Simulation summary

ScTiN₂ (P4mm)
functional: LAK
remark: doubtful: it includes the strain energy of another functional's geometry
energy measured from that of the P4/mmm ordering with an unlike-pair fraction of 22%: 3.272 meV atom⁻¹